First-principles data

neodymium orthoniobate [C2/c, monoclinic], CB electrons by r2SCAN + spin-orbit coupling => S (900 K, doping 1e+18 cm⁻³) -787 μV/K, S (900 K, doping 1e+19 cm⁻³) -589 μV/K, S (900 K, doping 1e+20 cm⁻³) -391 μV/K, S (900 K, doping 1e+21 cm⁻³) -200 μV/K
chalcopyrite copper aluminum telluride, CB electrons by HSE06 + spin-orbit coupling => S (900 K, doping 1e+18 cm⁻³) -724 μV/K, S (900 K, doping 1e+19 cm⁻³) -526 μV/K, S (900 K, doping 1e+20 cm⁻³) -331 μV/K, S (900 K, doping 1e+21 cm⁻³) -154 μV/K
CaMgIn4S8 [R3m, rhombohedral], CB electrons by r2SCAN + spin-orbit coupling => S (900 K, doping 1e+18 cm⁻³) -398 μV/K, S (900 K, doping 1e+19 cm⁻³) -211 μV/K, S (900 K, doping 1e+20 cm⁻³) -74 μV/K
Zn3In2S6 [P3m1, trigonal], free holes by r2SCAN + spin-orbit coupling (remark: The undoped crystal's own electrons and holes change the coefficient by 10 μV/K or more up to 10¹⁹ per cm³ at 600 K and up to 10¹⁹ at 900 K, and the second set's often at heavier doping and lower temperature too. Those values, of which some even have their sign reversed, hang on the gap, and on giving electrons and holes the same relaxation time. r2SCAN usually makes a gap too narrow. HSE06 gives these bands a gap of 0.74 eV) => S (900 K, doping 1e+18 cm⁻³) -84 μV/K, S (900 K, doping 1e+19 cm⁻³) 83 μV/K, S (900 K, doping 1e+20 cm⁻³) 227 μV/K, S (900 K, doping 1e+21 cm⁻³) 53 μV/K
C9H6O7Sr [P-1, triclinic], CB electrons by r2SCAN + spin-orbit coupling (remark: The electrons are so heavy that they may hop rather than move in bands, which the calculation assumes) => S (900 K, doping 1e+18 cm⁻³) -731 μV/K, S (900 K, doping 1e+19 cm⁻³) -532 μV/K, S (900 K, doping 1e+20 cm⁻³) -333 μV/K, S (900 K, doping 1e+21 cm⁻³) -123 μV/K
KLi3PbO4 [P-1, triclinic], free holes by r2SCAN + spin-orbit coupling (remark: The holes are so heavy that they may hop rather than move in bands, which the calculation assumes) => S (900 K, doping 1e+18 cm⁻³) 866 μV/K, S (900 K, doping 1e+19 cm⁻³) 668 μV/K, S (900 K, doping 1e+20 cm⁻³) 470 μV/K, S (900 K, doping 1e+21 cm⁻³) 271 μV/K
LaBiO2Te [I4mm, tetragonal], CB electrons by r2SCAN + spin-orbit coupling (remark: The undoped crystal's own electrons and holes change the coefficient by 10 μV/K or more up to 10¹⁹ per cm³ at 900 K, and the second set's often at heavier doping and lower temperature too. Those values hang on the gap, and on giving electrons and holes the same relaxation time. r2SCAN usually makes a gap too narrow. HSE06 gives these bands a gap of 1.01 eV) => S (900 K, doping 1e+18 cm⁻³) -212 μV/K, S (900 K, doping 1e+19 cm⁻³) -388 μV/K, S (900 K, doping 1e+20 cm⁻³) -237 μV/K, S (900 K, doping 1e+21 cm⁻³) -98 μV/K
Ho2Mo2C3 [C2/m, monoclinic], CB electrons by r2SCAN + spin-orbit coupling (remark: The undoped crystal's own electrons and holes change the coefficient by 10 μV/K or more up to 10²¹ per cm³ at 300 K, up to 10²¹ at 600 K and up to 10²¹ at 900 K, and the second set's often at heavier doping and lower temperature too. Those values hang on the overlap, and on giving electrons and holes the same relaxation time. r2SCAN can close a real gap) => S (900 K, doping 1e+18 cm⁻³) -15 μV/K, S (900 K, doping 1e+19 cm⁻³) -15 μV/K, S (900 K, doping 1e+20 cm⁻³) -16 μV/K, S (900 K, doping 1e+21 cm⁻³) -18 μV/K
HgCdSeS [R3m, rhombohedral], CB electrons by HSE06 + spin-orbit coupling => S (900 K, doping 1e+18 cm⁻³) -292 μV/K, S (900 K, doping 1e+19 cm⁻³) -150 μV/K
1T-zirconium(IV) telluride, CB electrons by HSE06 + spin-orbit coupling => S (900 K, doping 1e+18 cm⁻³) -35 μV/K, S (900 K, doping 1e+19 cm⁻³) -36 μV/K, S (900 K, doping 1e+20 cm⁻³) -40 μV/K, S (900 K, doping 1e+21 cm⁻³) -59 μV/K
pyrochlore cadmium pyrotantalate, free holes by r2SCAN + spin-orbit coupling => S (900 K, doping 1e+18 cm⁻³) 845 μV/K, S (900 K, doping 1e+19 cm⁻³) 646 μV/K, S (900 K, doping 1e+20 cm⁻³) 448 μV/K, S (900 K, doping 1e+21 cm⁻³) 248 μV/K
LiB2N2H11 [P21/c], electrons by r2SCAN + spin-orbit coupling => S (900 K, doping 1e+18 cm⁻³) -750 μV/K, S (900 K, doping 1e+19 cm⁻³) -552 μV/K, S (900 K, doping 1e+20 cm⁻³) -354 μV/K, S (900 K, doping 1e+21 cm⁻³) -160 μV/K